DFT results

Zr₂Ti₅C₃N₄ in R3m, #160 by PBEsol -> volume 10.3 Å³ per atom
Rb₄CuAu₃O₈ in Cm, #8 by PBEsol -> volume 21.1 Å³ per atom